First-principles data

[r2SCAN] Cd1 Cu2 S2 Se2 V1 (Fmm2, orthorhombic) (remark: without LO-TO splitting): highest Γ-point phonon frequency = 396 1/cm
[revTPSS] ordered In0.75Al0.25P0.75Sb0.25 (R3m, rhombohedral) (remark: doubtful: it includes the strain energy of another functional's geometry): ΔEf = -0.16 eV atom⁻¹